| Crystal | Space group | System | Theory | Remark | Result |
|---|---|---|---|---|---|
| PtSe6Sn2 | P-31m | - | HSE06 | - | calculated band-gap energy 1.50 eV |
| Pd2AuSe3 | P-3m1 | Sb substituting for Au, 1 in 6 | rev-vdW-DF2 | doubtful: it includes the strain energy of another functional's geometry | substitutional energy -0.93 eV |
| AlRu4Ti3 | Pmmm | - | HSE06 | - | DOS near EF (about ±0.4 eV) 0.286 states/eV per atom |
| CaHNSr | Imma | - | DSH | - | calculated band-gap energy 2.76 eV |
| lithium manganese dioxide | Fddd | neutral O vacancy defect (VO), simulation box of 32 atoms | PBEsol+DMFT | - | largest persistent d-electron local moment in the paramagnet 4.691 Bohr magnetons; maximum instantaneous local moment of a d shell 4.725 Bohr magnetons |
| fergusonite LaNbO4 | C2/c | Ir substituting for Nb, 1 in 4 | PBEsol | - | substitutional energy 8.72 eV |
| PSeY | P21/m | - | PBEsol | - | cell volume per atom 20.3 A^3/atom |
| BiSeI | Pnma | (010) surface, 8.5 Å film | PET-MAD-S 1.6 (machine-learned potential) | - | surface energy γ 0.26 J m⁻² |
| niobium(II) oxide | Pm-3m | substitutional C on the O site (CO), sublattice concentration 1/12 | PBEsol | - | DOS near EF (about ±0.4 eV) 0.327 states/eV per atom |
| In2SSe | Pmn21 | (110) surface, 7.6 Å slab | HSE12 | - | calculated minimum direct band gap 1.665 eV |
| RbSTl | C2/m | (110) surface, 4.2 Å slab | r²SCAN | - | E_vac − E_VBM 4.06 eV |
| AgCu5P | P4/mmm | substitutional Te on the P site (TeP), sublattice concentration 1/4 | r²SCAN | - | lattice parameter a 3.928 angstrom; unit-cell parameter c 6.254 angstrom; mean distance between the dopant and its 8 nearest neighbours 2.559 angstrom; ΔV_atom/V_atom 4.529 % |